ZrHfO₄ [Pc], W substituting for Hf, polar orthorhombic phase, Hf and Zr in alternate (001) planes, charge +1, spin 1/2, about C1 symmetry, nucleus: Zr with 7 O at 2.02 to 2.27 Å, 3.42 Å from the atom with the most spin / DD-PBE0 on HSE06 geometries (remark: not checked against measurements; the sign means little, as η is near 1) / C_Q(⁹¹Zr): 24.8 MHz
m-ZrO₂, N–C complex (N_O–C_O), charge 0, spin 1/2, on the O site with 4 Zr at a mean 2.21 Å and the O site with 3 Zr at a mean 2.09 Å, about C1 symmetry, nucleus: Zr with 6 O at 2.08 to 2.21 Å and 1 C at 2.46 Å, 3.04 Å from the atom with the most spin / HSE06 (remark: this charge is never the stable one) / C_Q(⁹¹Zr): -25.4 MHz / electric field gradient asymmetry parameter: 0.40 / Voronoi atomic spin population ρ: 0.073 electrons / s-orbital spin population in the atom's PAW sphere: 0.013 electrons / PAW-sphere p spin population of the atom: 0.005 electrons / d-orbital spin population in the atom's PAW sphere: 0.038 electrons